Calculations on Zn2Ag4Si2Se3S5 in P1, No. 1 (+4.5% strain applied along the [100] axis) with DFT (PBEsol) (remark: doubtful) yield an orientationally averaged electronic relative permittivity ε_r,∞ of 7.432 and a static refractive index n(0) averaged over directions of 2.726.